DFT results

Crystal	Functional	Shortest distance across [Å]	Interface dipole [eV]
Fd-3m LaRh2(110) on Cc Cu2GeSe3(010)	r2SCAN+rVV10	2.38	-1.78
LaRh(001)/Zr₂N₂S(0001) interface	r2SCAN+rVV10	2.04	-0.93